With r2SCAN meta-GGA, we obtain for Sc₄SiS₃ (I4/mmm) a volume of 18.4 Å³/atom. With r2SCAN (on a learned potential's structures, which DFT didn't relax again where its forces were small, with any size correction from that potential's own relaxations), we obtain for Ca5MnO6 (C2/m) (ion: O, by: vacancy, directions: 1) a migration barrier for O by vacancies along the easiest path of 1.40 eV. Calculations on Ta₃NdO₉(1 0 2̄) surface (P2₁/m) with r2SCAN meta-GGA yield a surface energy of 0.89 J/m2. With r2SCAN meta-GGA, we obtain for Sb₈Te₃ (R3̄m) a shear modulus of 18 GPa and a Young's modulus of 45 GPa. With r2SCAN+rVV10, we obtain for SrYCuTe3 (Pnma) a density of 5.86 g/cm³, an energy above competing phases of -19 meV/atom and a cohesive energy of 4.41 eV/atom. With r2SCAN+rVV10, we obtain for GaNaP (C2/m) a volume of 21.7 Å³/atom. With r2SCAN meta-GGA, we obtain for InCdCsF₆ (Pnma) (ISPIN = 1) a formation energy of -2.79 eV/atom. Calculations on Tl2BeCl4 (P21/m) with r2SCAN+rVV10 yield a density of 5.13 g/cm³, an energy above competing phases of -9 meV/atom and a cohesive energy of 3.45 eV/atom. With the study of a defect in HSE06 (with r2SCAN's lattice and size correction), we obtain for oxygen at the silicon position in 2H-SiC a defect's donor level by HSE06, below the conduction-band bottom of 1.86 eV, a defect's acceptor level by HSE06, above the valence-band top of 1.30 eV and a defect's deepest level by HSE06, from the nearer band edge of 1.30 eV. With the study of a defect (r2SCAN+rVV10, against HSE06's band edges), we obtain for a fluorine interstitial defect in Ga₃CuAs₂Te₂ (P4̄m2) a defect's formation energy in mid-gap, under the growth that favours it of 0.78 eV and an interstitial's formation energy in mid-gap, from its element of -2.86 eV. With r2SCAN (on a learned potential's structures, which DFT didn't relax again where its forces were small, with any size correction from that potential's own relaxations), we obtain for PbLiKF₆ (P3̄1c) (ion: Li, by: vacancy, directions: 1) a migration barrier for Li by vacancies along the easiest path of 0.85 eV. Calculations on interstitial oxygen in V₂Tl₄O₇ (P3̄m1) with the study of a defect (r2SCAN, against HSE06's band edges) yield a defect's formation energy in mid-gap, under the growth that favours it of 1.21 eV, an interstitial's formation energy in mid-gap, from its element of 0.11 eV and a defect's formation energy in mid-gap on its cheapest site, under the growth that favours it of 1.21 eV. With r2SCAN+rVV10, we obtain for Na2InAlS4 (I-4) a formation energy of -1.24 eV/atom. Calculations on GaSbTe₂ (R3m) with r2SCAN+rVV10 yield a bulk modulus of 25 GPa. With r2SCAN+rVV10, we obtain for InYSe₃ (R3m) a barrier to sliding of 2.77 meV/Å² and a barrier to sliding, at the harder gap if there are two of 2.77 meV/Å². Calculations on GaTeI (Pnma) with the RPA on parting layers (on PBEsol's orbitals, with r2SCAN+rVV10's spacing and relaxation) yield an exfoliation energy by the RPA of 12.3 meV/Å².